First-principles data

| Formula | Symmetry | Method | Cell volume per atom [Å³/atom] |
|---|---|---|---|
| ordered CdS0.5Te0.5 | P3m1 | DFT-LDA | 28.4 |